Calculated properties

DFT-r2SCAN run on RuTi in Pm-3m, Na on Ti's site finished: partial charge on sodium from Bader analysis = 0.72 e, magnetic moment on the Na atom = 0 μ_B, trace of the relaxation volume tensor = 1.5 Å3, shortest Na-Ru interatomic distance = 2.73 Å, shortest Na-Ti interatomic distance = 3.03 Å
DFT-r2SCAN run on V₂N in No. 162, Naᵢ defect finished: partial charge on sodium from Bader analysis = 0.70 e, magnetic moment on the Na atom = 0 μ_B, trace of the relaxation volume tensor = 10.3 Å3, shortest Na-V interatomic distance = 2.20 Å, shortest Na-N interatomic distance = 2.27 Å